intermetallic TaAuAl [P-62m] by SevenNet-0 (machine-learned potential) → B_0 144 GPa
ZrNb3CN3 [Amm2] by DFT (PBEsol) → B_0 296 GPa
titanium platinum lead silicide (Ti4Pt4Pb3Si) [Pmm2] by DFT (PBEsol) → B_0 143 GPa
magnesium gallium sulfide (MgGa2S4) [P-42m] by PBEsol+D3(BJ)-ATM → B_0 51 GPa
Sn5Ge2Si3 [R3m] by DFT (PBEsol) → B_0 53 GPa
indium scandium nitride (In5ScN6) [P31m] by PET-OMat-S (machine-learned potential) → B_0 121 GPa
intermetallic Na5Al2 [R-3m] by DFT (PBEsol) → B_0 17 GPa
RbHgBiBr3Cl3 [P1] by MACE-MPA-0 (machine-learned potential) → B_0 6 GPa